Computed values

According to r²SCAN+rVV10, InP(110) slab, initially bare, with F surface coverage of 16.3 atoms per square nanometre (1.47 nm² slab cell) (remark: a rebuilt layer, which a real surface needn't reach) has an initial-state mean Bader charge of the surface phosphorus atoms that go on to bond 6 added F of -0.82 e and an average Bader charge on surface P atoms with 6 added F, after surface modification of 4.02 e. At the r²SCAN+rVV10 on rev-vdW-DF2 geometries level, an ordered monolayer of the amine C6H7N (R-NH2 → RNH2*, R = phenyl) on bare (0001) surface of θ-TaN ending in an Ta layer (Γ = 3.36 molecules nm⁻², 1/cell) (remark: not checked against measurements) shows a work function of the bare surface of 5.25 eV. At the HSE06-D3(BJ)//r²SCAN+rVV10 level, the reaction Sn(NH3)* + NH3(g) → Sn(NH3)2* at a top Sn atom (originally bonded to 5 O and 1 F) on fluorinated rutile SnO2(110), with 9.3 F per nm² (1.29 nm² cell) (remark: not checked against measurements; a state may be metastable; sensitive to the slab's thickness) shows a reaction energy for uptake of the ligand of 0.57 eV. At the ωB97M-V//r²SCAN+rVV10 level, the reaction Mn(NMe2)2* → Mn vacancy + Mn(NMe2)2(g) at a top Mn atom (originally bonded to 5 Cl) on MnCl2(10-14) (1.58 nm² cell) (remark: not checked against measurements) shows an energy to desorb the etch product of 3.82 eV. According to rev-vdW-DF2, elimination of one CH₃CH(CH₂)CH₃ ligand from surface-bound Al(CH₃CH(CH₂)CH₃)2(ethylcyclopentadienyl), leaving Al(CH₃CH(CH₂)CH₃)(ethylcyclopentadienyl)* and CH₃CH(CH₂)CH₃* on the Al/Co-terminated (110) face of CoAl (remark: this method missed its lab check; the program warned about an electronic state; an adsorbate's ring lies on the surface, and has nearly left its metal) has a transition-state energy relative to the adsorbed reactant of 0.24 eV. At the r²SCAN level, a pair made of substitutional arsenic and substitutional aluminum in Ge (at the experimental lattice parameters, charge state 0, C_3v symmetry) shows an average Al–Ge bond length (3 bonds of the defect Al, 64-site supercell, single k-point) of 2.441 Å and a net spin magnetic moment of 0 μ_B. At the HSE06 level, As on Ge's site next to As on Ge's site in rutile GeO2 [P42/mnm] (charge +1, spin 1/2, about C2v symmetry, nucleus: As with 6 O at 1.81 to 1.87 Å, part of the defect, 2.95 Å from the atom with the most spin) (remark: this charge is never the stable one) shows an eQV_zz/h at the ⁷⁵As nucleus of 42.0 MHz, an electric field gradient asymmetry parameter of 0.60, a Voronoi spin population of the atom of 0.016 electrons, a net s-electron spin within the atom's projector augmented-wave sphere of 0.014 electrons, a p contribution to the site's PAW-sphere spin magnetisation of -0.001 electrons and a d-orbital spin population in the atom's PAW sphere of 0.003 electrons. At the r²SCAN level, Sb on La's site in cubic La2O3 [Ia-3] (on the 8a site with 6 O neighbours at a mean 2.45 Å) shows a net atomic charge of Sb from Bader analysis, defect charge state +2 of 2.96 e, a net atomic charge of Sb from Bader analysis, defect charge state 0 of 1.86 e and a net atomic charge of Sb from Bader analysis, defect charge state -2 of 0.65 e. At the harmonic transition-state theory on r²SCAN+rVV10//rev-vdW-DF2 level, the reaction SiF2CH3* → SiFCH3* + F* on Mo/Si-terminated tetragonal MoSi2(110) (remark: the same calculation in rev-vdW-DF2 missed its lab check on barriers) shows a decadic logarithm of the forward rate coefficient in s⁻¹ at 200 °C of 5.7, a decadic logarithm of the forward rate coefficient in s⁻¹ at 300 °C of 7.0, a decadic logarithm of the forward rate coefficient in s⁻¹ at 400 °C of 7.9 and a log10(k_rev/s⁻¹) at 300 °C, per site at unit coverages of 11.8. At the rev-vdW-DF2//r²SCAN+rVV10 level, the reaction Hf* + 4 F* + Al(CH3)3(g) → Hf vacancy + HfF3(CH3)(g) + AlF(CH3)2(g) at a top Hf atom (originally bonded to 6 F) on HfF4(-111) (1.78 nm² cell) (remark: r2SCAN+rVV10 missed its lab check on which materials etch) shows an overall reaction energy, normalised to the number of atoms removed of 2.45 eV. At the HSE06 on r²SCAN geometries level, a Ga atom (bonded to 5 O at 1.86 to 2.01 Å) in amorphous ternary oxide containing indium and gallium in a mole ratio of 3 to 1 (melt-quench model no. 5, without defects) (remark: such values missed their lab check; a learned potential made the glass) shows a C_Q(⁷¹Ga) of 8.3 MHz. According to r²SCAN, an In atom (bonded to 6 O at 2.08 to 2.65 Å) in amorphous mixed oxide of indium, gallium and zinc in the atomic proportions 3:1:1 (melt-quench model no. 6, without defects) (remark: such values missed their lab check, which had only other elements; a learned potential made the glass) has a ¹¹⁵In nuclear quadrupole coupling constant (C_Q) of -252 MHz and a quadrupolar asymmetry parameter η_Q of 0.73. At the r²SCAN on r²SCAN+rVV10 geometries level, the reaction B-N + HBr → B-Br + H-N of one molecule with one B-N bond in a-BN (sp²) (one bond chosen for a low-lying TS, d(B–N) = 1.45 Å, ∠B–N–B = 112° and 115° from this bond, 3 N on the attacked B, 3 B on the leaving N) (remark: the same calculation in r2SCAN+rVV10 missed its lab check on reaction energies; the glass is a bond-switching model; the molecule splits at another bond first; the attacked bond doesn't fully break) shows a reaction energy relative to the gas-phase molecule and the pristine glass (negative = exothermic) of -0.55 eV. According to binary-encounter-Bethe (BEB) theory on G0W0 levels//ωB97X-D3(BJ), gaseous Mn(iPr-amd) (name: (N,N'-diisopropylacetamidinato)manganese) (remark: not checked against measurements) has a total electron ionization (EI) cross-section maximum of 31.2 Å² and an electron energy E_max at peak ionization cross section of 74 eV. According to r²SCAN, an excess La atom in non-crystalline HfSiO₄ (averaged over the lowest-energy site in each cell) (remark: not checked against measurements; a learned potential made the glass; charge or spin leaves the guest in some cells; a charge between them is left out, as it didn't stay on the guest) has a transition level (3+/+) above E_v of 3.34 eV. According to PW6B95-D3(BJ)//ωB97X-D3(BJ), the gas-phase proton-transfer reaction SiHCl₃ + (CH₃)₃CNH₂ → SiHCl₂NHC(CH₃)₃ + HCl (remark: the same calculation in ωB97M-V missed its lab check on activation energies) has a 298 K activation enthalpy for the singlet channel measured from the separated-reactant asymptote of 28.3 kJ/mol. According to r²SCAN, an O atom (bonded to 1 In, 1 Ga and 2 Zn; 3.07 Å from the defect) at an O vacancy (charge +2; the missing O was bonded to 1 Ga and 2 Zn; nearest metals Zn at 2.1 Å, Zn at 2.3 Å, Ga at 2.9 Å, Zn at 3.1 Å and Zn at 3.2 Å) in amorphous mixed oxide of indium, gallium and zinc in the atomic proportions 1:1:4 (remark: such values missed their lab check; a learned potential made the glass) has a ¹⁷O QCC (C_Q) of 4.23 MHz and a quadrupolar asymmetry parameter η_Q of 0.24. According to ωB97X-D3(BJ), the transition state of the gas-phase protolysis ZrCl4 + (CH3)3CNH2 → Zr((CH3)3CNH)Cl3 + HCl (singlet path) has a length of the developing hydrogen–chlorine bond of 1.29 Å and a Mayer bond order (MBO) of the H–Cl bond being formed of 0.93. At the RPBE//rev-vdW-DF2 level, the reaction Hf(MeCp)(NH2)* → Hf(NH2)* + (MeCp)* on Hf/N-terminated HfN(100) shows a transition-state energy relative to the adsorbed reactant of 2.17 eV. According to r²SCAN, an O atom (bonded to 1 In and 2 Ga; to 2 In and 2 Ga without the defect; 3.68 Å from the defect) at an O vacancy holding two H (charge +2; as one H on metal and a hydroxyl; the missing O was bonded to 1 In and 2 Ga; nearest metals Ga at 1.8 Å, Ga at 2.0 Å, In at 2.6 Å, In at 3.3 Å and In at 3.3 Å) in amorphous In-Ga oxide (In:Ga = 2:1) (remark: such values missed their lab check; a learned potential made the glass; includes a lasting rearrangement of the glass) has a ¹⁷O QCC (C_Q) of -3.32 MHz and a quadrupolar asymmetry parameter η_Q of 0.84. According to r²SCAN on HSE06 geometries, a pair made of manganese on the gallium site and lithium on the gallium site in GaN (charge 0, spin 1, about Cs symmetry, nucleus: Li with 4 N at 1.98 to 2.27 Å, part of the defect, 3.24 Å from the atom with the most spin) has a ⁷Li isotropic hyperfine coupling constant of 0.46 MHz, a lithium-7 axial hyperfine parameter (A∥ − a_iso)/2 of 0.88 MHz, an e²qQ/h for ⁷Li of -0.27 MHz and a Voronoi spin population of the atom of 0.003 electrons. At the HSE06 on r²SCAN geometries level, an O atom (bonded to 2 In and 2 Zn; 3.29 Å from the defect) at interstitial H (charge -1; as H on metal; nearest metals Zn at 1.6 Å, In at 1.8 Å, Zn at 2.3 Å, Zn at 3.3 Å and In at 3.4 Å) in amorphous ternary oxide containing indium and zinc in a mole ratio of 1 to 2 (remark: such values missed their lab check; a learned potential made the glass; usually not the lowest form at this charge) shows a ¹⁷O QCC (C_Q) of -1.21 MHz. At the PBEsol (partly with r²SCAN force constants) + T-matrix level, nickel on the silicon site in zincblende GeSi [F-43m, No. 216] (ordered host, defect in charge state 0) (remark: not checked against measurements; rough, as its electronic state depends on the k-points; the real, disordered material conducts heat much less well; the force constants are rough; sensitive to a small gap between the defect's levels) shows a lowest resonance frequency in phonon scattering from the phase shifts, including broad resonances of 1.0 THz. According to LDA, a perovskite SrZrO₃ supercell of 8 formula units with 1 Zr replaced by Mg and another 1 by W (lowest-energy ordering found, stress-free, P-1 symmetry, pseudocubic a ≤ b ≤ c, single-domain clamped crystal at 0 K) (remark: the same calculation in r2SCAN+rVV10 missed its lab check) has a mean zero-frequency dielectric permittivity ε(0) of 38.3, a static dielectric constant along a of 41.8, a static dielectric constant along b of 38.6 and a static permittivity ε_c of 34.3. At the r²SCAN with HSE06 band edges level, interstitial iron in normal spinel MgAl₂O₄ (at the chemical-potential limit giving the lowest formation energy, Δμ(Fe) = 0 eV (elemental reference)) (remark: a lower state may be missing; not checked against measurements) shows a charge-state +2 formation energy (E_F at the VB maximum) of -2.65 eV, a charge-state +1 formation energy (E_F at the VB maximum) of 2.12 eV, a charge-state 0 formation energy (E_F at the VB maximum) of 8.34 eV, a charge-state -1 formation energy (E_F at the VB maximum) of 15.04 eV, a charge-state -2 formation energy (E_F at the VB maximum) of 22.79 eV and a defect formation energy at mid-gap of 4.53 eV. According to RPBE ΔSCF on r²SCAN+rVV10 geometries, an O atom (in C5H7CuO2; bonded to C and Cu; one of 2 alike) of the adsorbed product of the step Cu(acac)2 → Cu(acac)* + acac* on bare Rh(111) (coverage 1.01 per nm²) (remark: not checked against measurements; the product may have lower forms) has an O 1s BE shift from O with 2 bonded H neighbors in H₂O vapor (WF of the adsorbate-free surface added) of -4.11 eV. At the r²SCAN with HSE06 band edges level, silver on the zinc site in cubic ZnS (μ_i = μ_i(pure element) for every species) (remark: not checked against measurements) shows a defect formation energy at mid-gap of 2.00 eV and a preferred defect charge q with the electron chemical potential at mid-gap of -1 e. According to PBE0-D3(BJ) on r²SCAN+rVV10 geometries, one Ar atom in amorphous WO3 (at one cell's bottleneck, centred 2.92 Å from the nearest atom of the undisturbed glass, closest contact Ar to O 2.99 Å) (remark: not checked against measurements; a learned potential made the glass; its cells are open ones, with large voids) has an energy barrier for permeation from the gas phase to the highest saddle point on the most favourable path through the glass of -0.04 eV and a migration barrier from the lowest-energy site to the highest saddle point on the most favorable path through the glass of 0.19 eV. At the transition-state theory on r²SCAN+rVV10 level, a lone W adatom on stepped Mg(0001) at the B step (triangular microfacet) (remark: this method missed its lab check on barriers; the search for paths was incomplete; the adatom is metastable, as it's lower once it enters or rearranges the surface; a saddle lies slightly off the traced path; functionals disagree on its spin; the prefactor is assumed, and may be tenfold off) shows a step-edge diffusion hop rate per path along the lower side of the step at 25 °C of 3e+09 s⁻¹, a step-edge diffusion hop rate per path along the lower side of the step at 100 °C of 1e+10 s⁻¹ and a step-edge diffusion hop rate per path along the lower side of the step at 250 °C of 3.9e+10 s⁻¹. At the RPBE level, diffusion of the pair of substitutional Mg and a vacancy on Ni sites along the Σ5 (310)[001] symmetric tilt grain boundary in CsCl-type NiAl (remark: not checked against measurements; a lower path may exist) shows a [001] migration barrier of 1.93 eV. At the r²SCAN level, a pair made of zinc on the gallium site and silicon on the gallium site in GaP (charge 0, atom: Zn with 4 P at 2.34 to 2.39 Å, part of the defect) shows a net Bader charge on Zn in the ground state of 0.63 e. According to ωB97X-D3(BJ), the homogeneous gas reaction in which VOCl₃ and AlI₃ swap ligands to yield VOCl₂I and AlClI₂ has a ΔS_rxn at 298 K and 1 bar of 20.8 J/(mol K) and a zero-point energy correction to the reaction enthalpy of -0.2 kJ/mol.